[r²SCAN+rVV10] non-polar orthorhombic (Pbcn) Hf0.5Zr0.5O2 with Mg on 3.12% of the cation sites and Ta on 6.25% of the cation sites, stress-free, one quasi-random Zr15Hf14Ta2MgO64 cell: effective coordination of Mg atoms = 5.9, mean interatomic distance from Mg to its bonded neighbors = 2.095 Å, effective coordination of O atoms = 2.9, mean interatomic distance from O to its bonded neighbors = 2.078 Å
[r²SCAN+rVV10] antipolar orthorhombic (Pbca) Hf0.25Zr0.75O2 doped with 3.12 cat.% Mg, charge-compensated by oxygen vacancies on 1.56% of the O sites, no applied stress, one SQS realization with cell contents Zr24Hf7MgO63: effective coordination of Mg atoms = 5.9, mean interatomic distance from Mg to its bonded neighbors = 2.131 Å, effective coordination of Zr atoms = 6.7, mean interatomic distance from Zr to its bonded neighbors = 2.144 Å, effective coordination of Hf atoms = 6.9, mean interatomic distance from Hf to its bonded neighbors = 2.136 Å
[r²SCAN+rVV10] antipolar orthorhombic (Pbca) HfO2 doped with 6.25 cat.% Mg, charge-compensated by oxygen vacancies on 3.12% of the O sites, polar-phase (111) in-plane lattice, ε∥ = -2%, this phase in its lowest-energy epitaxial orientation, single quasirandom Hf30Mg2O62 supercell: effective coordination of Mg atoms = 5.7, mean interatomic distance from Mg to its bonded neighbors = 2.112 Å, effective coordination of Hf atoms = 6.6, mean interatomic distance from Hf to its bonded neighbors = 2.114 Å, effective coordination of O atoms = 3.4, mean interatomic distance from O to its bonded neighbors = 2.114 Å
[r²SCAN+rVV10] nonpolar orthorhombic HfO2 (space group Pbcn) with Mg substituting 3.12% of the cations, 1.56% of the O sites vacant for charge compensation and a further 1.56% of the O sites vacant without compensation, no applied stress, one SQS realization with cell contents Hf31MgO62: effective coordination of Mg atoms = 4.9, mean interatomic distance from Mg to its bonded neighbors = 2.035 Å, effective coordination of Hf atoms = 5.7, mean interatomic distance from Hf to its bonded neighbors = 2.076 Å, effective coordination of O atoms = 2.9, mean interatomic distance from O to its bonded neighbors = 2.077 Å
[r²SCAN+rVV10] antipolar orthorhombic (Pbca) Hf0.25Zr0.75O2 doped with 6.25 cat.% Mg, charge-compensated by oxygen vacancies on 3.12% of the O sites, no applied stress, one SQS realization with cell contents Zr23Hf7Mg2O62: effective coordination of Mg atoms = 5.6, mean interatomic distance from Mg to its bonded neighbors = 2.117 Å, effective coordination of Zr atoms = 6.7, mean interatomic distance from Zr to its bonded neighbors = 2.143 Å, effective coordination of Hf atoms = 6.7, mean interatomic distance from Hf to its bonded neighbors = 2.122 Å
[r²SCAN+rVV10] monoclinic P21/c ZrO2 with 3.12% Mg substitution on the cation sublattice and, on the O sublattice, 1.56% charge-compensating plus 3.12% uncompensated vacancies, no applied stress, one SQS realization with cell contents Zr31MgO61: effective coordination of Mg atoms = 5.7, mean interatomic distance from Mg to its bonded neighbors = 2.112 Å, effective coordination of Zr atoms = 6.4, mean interatomic distance from Zr to its bonded neighbors = 2.136 Å, effective coordination of O atoms = 3.4, mean interatomic distance from O to its bonded neighbors = 2.137 Å